PdNb2O6 [C2/c] by r2SCAN meta-GGA → mean phonon frequency (Pd) 187 cm-1, mean phonon frequency (Nb) 243 cm-1, mean phonon frequency (O) 438 cm-1
FeF4 (iron(IV) fluoride) [P2_1/c, monoclinic], at T = 300 K by r²SCAN+U+rVV10 → cubic forces at classical thermal displacements percent of harmonic 18, four phonon percent of heat carrying phonons scattering 18, tunnelling percent of conductivity 14